Simulation summary

compound & case & functional & remark & activation energy barrier (E$_a$) [eV] & reverse activation energy [eV] \\
\hline
bare silicon (001) wafer surface, 2×1 reconstructed & reaction S (adatom) + Si (top layer) → S (top layer) + Si (adatom) (an adatom's exchange into the top layer), 2.36 nm² surface cell & HSE06-D3(BJ)//r2SCAN+rVV10 & not checked against measurements; a bare dimer is flat rather than buckled in some state; its electronic state is in doubt & 2.05 & 0.80 \\